ilmenite phase of LaYO3, unstressed R-3 structure by r²SCAN+rVV10 (remark: not checked against measurements; the ilmenite-type cell's phonons weren't tested) => mean bond length of La 2.429 Å, effective coordination number of La 5.8, mean bond length of Y 2.288 Å, effective coordination number of Y 5.9